Q: What does r²SCAN give for Mn_Al at the Σ5 (210)[001] STGB in L1₂ Al₃Sc (preferred segregation site, areal solute density 1/1.12 nm⁻²)?
A: The shortest Mn-Al distance from the solute is 2.48 Å, the shortest Mn-Sc distance from the solute is 3.07 Å, the Hirshfeld magnetic moment of the Mn solute is 3.34 μB and the Voronoi volume of the Mn solute is 17.7 Å³.